{"compound": "a-InGaZnO4 (6.9 OH/nm²)", "system": "surface Ga atom (bonded to 4 O, and to N of the adsorbate; 1.1 Å below the adsorbate-free surface's top heavy atom) beside the adsorbed product of the step O-In(NMe2)2* + H2O → O-In(NMe2)(OH)* + HNMe2 (earlier: In(NMe2)3 monomer binds at O-H and loses NMe2 as HNMe2), coverage 0.86 per nm²", "method": "PBEsol ΔSCF on r²SCAN+rVV10 geometries", "remark": "its lab check passed, but had no case like this; one small patch, and a learned potential made the glass; the surface is metastable, as it has a lower form; the product may have lower forms", "Ga 2p3/2 core-level shift with respect to the substrate line [eV]": 0.18}